Computed values

harmonic transition-state theory on r2SCAN+rVV10//rev-vdW-DF2 gives cleavage of Ti(CH3)Cl3* into Ti(CH2)Cl3* + H* on an Al3Ti(110) slab terminated by Al and pre-covered by 3.6 CH3CH(CH2)CH3 per nm² (1.4 nm² of surface per periodic cell) (remark: the same calculation in rev-vdW-DF2 missed its lab check on clean surfaces' barriers; a lower path may have been missed; may be too fast, as any rise to the separated fragments isn't counted) a log10 of the forward rate constant in s⁻¹ (200 °C) of -1.3, a log10 of the forward rate constant in s⁻¹ (300 °C) of 1.0, a log10 of the forward rate constant in s⁻¹ (400 °C) of 2.7 and a log10 of the reaction probability per collision from the gas (300 °C, if the layer doesn't block it) of -10.8. PBEsol on r2SCAN geometries gives an excess K atom in non-crystalline TiN (starting positions at the largest voids, after relaxation, mean over sites) (remark: the same calculation in r2SCAN missed its lab check; a learned potential made the glass; the glass settled further at some sites; single hops understate the barrier to diffusion) a barrier of the easiest single hop of 2.42 eV. r2SCAN+rVV10 predicts that SiMe3(NHSiMe3) adsorbed on amorphous HfO2 with 6.7 F per nm² (coverage 0.84 × 10¹⁴ cm⁻², molecular state) (remark: one small patch, and a learned potential made the glass; the surface is metastable, as it has a lower form) has a deformation energy of the surface of 0.29 eV, a deformation energy of the adsorbate of 0.56 eV, an interaction energy of the deformed adsorbate and surface of -2.41 eV and a nonlocal dispersion term of the adsorption energy of -0.69 eV. HSE06 on r2SCAN geometries gives S on C's site at the C core of the 30° Shockley partial in SiC [F-43m] (Burgers vector 1/6⟨112⟩, line along ⟨110⟩, glide plane (111), core structure: glide set, with its core atoms paired along the line, one defect per 12.3 Å of line) (remark: the same calculation in r2SCAN missed its lab check in Si) a binding energy to the dislocation (positive if they attract, Fermi level at mid-gap, charge +1 at the core and +2 in the bulk) of 1.00 eV and a binding energy to the dislocation (positive if they attract, charge +2) of 0.79 eV.